Calculated properties

Formula  System  Theory  Remark  Partial charge of the attacked zirconium from Bader analysis [e]  Bader effective charge of the departing O atom [e]  Bader charge of the molecule's attacking hydrogen [e]  net Bader charge on the transferring H [e]
Zr2Al2O7 in the amorphous state  reaction Zr-O + H2 → Zr-H + H-O of one molecule with one Zr-O bond, at the TS of a representative 2.21 Å Zr–O bond, attacked Zr with 7 O neighbours, leaving O with 2 Al and 1 Zr at 97°, 139° to the bond  r²SCAN+rVV10  a learned potential made the glass; the attacked bond doesn't fully break; a higher saddle may lie on the way  2.56  -1.51  -0.48  0.48